Computed values

At the r2SCAN+rVV10 level, CsKPo (Pnma) shows a theoretical smallest direct gap including spin–orbit coupling (SOC) of 1.49 eV.

At the r²SCAN level, Li₂PaF₇ (C2/c) shows a theoretical smallest direct gap including spin–orbit coupling (SOC) of 4.39 eV.

At the r2SCAN+rVV10 level, RbNaThCl₆ (P3̄1c) shows a theoretical smallest direct gap including spin–orbit coupling (SOC) of 5.29 eV.

At the r²SCAN level, Zr₃Ni₃Sb₄ (I4̄3d) shows a theoretical smallest direct gap including spin–orbit coupling (SOC) of 0.72 eV.

According to r²SCAN, AuF (I4₁/amd) has a theoretical smallest direct gap including spin–orbit coupling (SOC) of 0.57 eV.

According to r2SCAN+rVV10, ScPaS₄ (C2/m) has a theoretical smallest direct gap including spin–orbit coupling (SOC) of 1.41 eV.

At the r2SCAN+rVV10 level, Bi₂HgO₄ (C2/m) shows a theoretical smallest direct gap including spin–orbit coupling (SOC) of 2.53 eV.

According to r2SCAN+rVV10, ordered Rb₂CuSb₀.₅P₀.₅ (Amm2) has a theoretical smallest direct gap including spin–orbit coupling (SOC) of 1.31 eV.

At the r2SCAN+rVV10 level, CsAcHgSe₃ (Cmcm) shows a theoretical smallest direct gap including spin–orbit coupling (SOC) of 1.61 eV.

According to r2SCAN+rVV10, Sr₂MgBiP (Cmc2₁) has a theoretical smallest direct gap including spin–orbit coupling (SOC) of 1.13 eV.

At the r2SCAN+rVV10 level, Al(NH3)2I3 (C2/m) shows a theoretical smallest direct gap including spin–orbit coupling (SOC) of 2.90 eV.

At the r2SCAN+rVV10 level, CsLiCu2I4 (I222) shows a theoretical smallest direct gap including spin–orbit coupling (SOC) of 3.09 eV.

At the r2SCAN+rVV10 level, PtI₃ (C2/c) shows a theoretical smallest direct gap including spin–orbit coupling (SOC) of 0.43 eV.

At the r²SCAN level, KAuH₂ (Pnma) shows a theoretical smallest direct gap including spin–orbit coupling (SOC) of 2.72 eV.

According to r²SCAN, CdIr₂S₄ (Fd3̄m) has a theoretical smallest direct gap including spin–orbit coupling (SOC) of 1.32 eV.

At the r2SCAN+rVV10 level, PaOSBr (R3m) shows a theoretical smallest direct gap including spin–orbit coupling (SOC) of 1.58 eV.